crystal, space group, case, theory, remark, result
Li4Ti4Pt4Al3Ga, I4mm, -, HSE06, doubtful: it includes the strain energy of another functional's geometry, formation energy -0.61 eV/atom
rhombohedral strontium lead selenide (SrPbSe2), R-3m, "(11-20) slab, 6.5 Å thick film", HSE06, -, theoretical direct band gap 0.971 eV